DFT results

When Nb2WSi3Ge3 in C2 is calculated with WC (remark: doubtful: it includes the strain energy of another functional's geometry), the Nb2WSi6–Nb2WGe6 mixing energy (C222 endmembers as reference) is 24.68 meV per atom.